[r2SCAN] cubic CoSe2 (Pa-3): imaginary part of the interband dielectric function at 3 eV = 10, imaginary part of the interband dielectric function at 5 eV = 10
[r2SCAN] Mn4Ti5 (P-3m1, #164): imaginary part of the interband dielectric function at 0.5 eV = 84, imaginary part of the interband dielectric function at 0.75 eV = 57, imaginary part of the interband dielectric function at 1 eV = 39, imaginary part of the interband dielectric function at 1.25 eV = 23, imaginary part of the interband dielectric function at 1.5 eV = 19, imaginary part of the interband dielectric function at 2 eV = 16
[r2SCAN] Ta2Cr3Ge (R-3m): imaginary part of the interband dielectric function at 0.5 eV = 72, imaginary part of the interband dielectric function at 0.75 eV = 54, imaginary part of the interband dielectric function at 1 eV = 46, imaginary part of the interband dielectric function at 1.25 eV = 43, imaginary part of the interband dielectric function at 1.5 eV = 38, imaginary part of the interband dielectric function at 2 eV = 30
[r2SCAN] W3NiB3 (Cmcm): imaginary part of the interband dielectric function at 0.5 eV = 57, imaginary part of the interband dielectric function at 0.75 eV = 55, imaginary part of the interband dielectric function at 1 eV = 47, imaginary part of the interband dielectric function at 1.25 eV = 34, imaginary part of the interband dielectric function at 1.5 eV = 29, imaginary part of the interband dielectric function at 2 eV = 26
[r2SCAN] Ca2N4TaTi (P2/m, #10): imaginary part of the interband dielectric function at 0.5 eV = 1.0, imaginary part of the interband dielectric function at 0.75 eV = 0.38, imaginary part of the interband dielectric function at 1 eV = 0.23, imaginary part of the interband dielectric function at 1.25 eV = 0.30, imaginary part of the interband dielectric function at 1.5 eV = 0.67, imaginary part of the interband dielectric function at 2 eV = 0.60
[r2SCAN+rVV10] HfNbTe4 (P-3m1, #164): imaginary part of the interband dielectric function at 0.5 eV = 11, imaginary part of the interband dielectric function at 0.75 eV = 17, imaginary part of the interband dielectric function at 1 eV = 19, imaginary part of the interband dielectric function at 1.25 eV = 25, imaginary part of the interband dielectric function at 1.5 eV = 18, imaginary part of the interband dielectric function at 2 eV = 6.7
[r2SCAN] Al2Au3Cu2 (Immm, #71): imaginary part of the interband dielectric function at 0.5 eV = 50, imaginary part of the interband dielectric function at 0.75 eV = 38, imaginary part of the interband dielectric function at 1 eV = 29, imaginary part of the interband dielectric function at 1.25 eV = 24, imaginary part of the interband dielectric function at 1.5 eV = 19, imaginary part of the interband dielectric function at 2 eV = 20
[r2SCAN] AlCuSi2Sr (I-4m2, #119): imaginary part of the interband dielectric function at 3 eV = 18, imaginary part of the interband dielectric function at 5 eV = 8.5
[r2SCAN] CuSe2Zn (R3m, #160): imaginary part of the interband dielectric function at 3 eV = 0.88, imaginary part of the interband dielectric function at 5 eV = 3.9
[r2SCAN+rVV10] Bi2Sc (I4/mmm, #139): imaginary part of the interband dielectric function at 0.5 eV = 36, imaginary part of the interband dielectric function at 0.75 eV = 63, imaginary part of the interband dielectric function at 1 eV = 56, imaginary part of the interband dielectric function at 1.25 eV = 33, imaginary part of the interband dielectric function at 1.5 eV = 27, imaginary part of the interband dielectric function at 2 eV = 20
[r2SCAN+rVV10] Cs2KTe3 (Cmcm, #63): imaginary part of the interband dielectric function at 0.5 eV = 0.47, imaginary part of the interband dielectric function at 0.75 eV = 0.08, imaginary part of the interband dielectric function at 1 eV = 0.03, imaginary part of the interband dielectric function at 1.25 eV = 0.05, imaginary part of the interband dielectric function at 1.5 eV = 0.10, imaginary part of the interband dielectric function at 2 eV = 0.13
[r2SCAN] CsO8TeV2 (P-3, #147): imaginary part of the interband dielectric function at 3 eV = 1.9, imaginary part of the interband dielectric function at 5 eV = 2.5
[r2SCAN+rVV10] AsBa3Br2 (Immm, #71): imaginary part of the interband dielectric function at 0.5 eV = 2.5, imaginary part of the interband dielectric function at 0.75 eV = 0.93, imaginary part of the interband dielectric function at 1 eV = 0.42, imaginary part of the interband dielectric function at 1.25 eV = 0.49, imaginary part of the interband dielectric function at 1.5 eV = 0.40, imaginary part of the interband dielectric function at 2 eV = 1.3
[r2SCAN] Sr2CaAg2 (P4/mbm): imaginary part of the interband dielectric function at 0.5 eV = 73, imaginary part of the interband dielectric function at 0.75 eV = 53, imaginary part of the interband dielectric function at 1 eV = 38, imaginary part of the interband dielectric function at 1.25 eV = 24, imaginary part of the interband dielectric function at 1.5 eV = 15, imaginary part of the interband dielectric function at 2 eV = 6.2
[r2SCAN] Ca4In3Si (Pmm2): imaginary part of the interband dielectric function at 3 eV = 9.8, imaginary part of the interband dielectric function at 5 eV = 6.1
[r2SCAN+rVV10] Y5CTe5 (C2/m): imaginary part of the interband dielectric function at 0.5 eV = 2.4, imaginary part of the interband dielectric function at 0.75 eV = 0.93, imaginary part of the interband dielectric function at 1 eV = 0.34, imaginary part of the interband dielectric function at 1.25 eV = 0.29, imaginary part of the interband dielectric function at 1.5 eV = 1.2, imaginary part of the interband dielectric function at 2 eV = 5.5